Simulation summary

| Compound | Space group | Case | Theory | Independent-particle refractive index n(λ → ∞) from the HSE06 band structure | Zero-frequency IPA birefringence from the HSE06 band structure |
|---|---|---|---|---|---|
| Bi₈SiF₆ | P1, triclinic | wavelength: 193 | HSE06 with independent particles, at long wavelengths | 3.34 | 0.242 |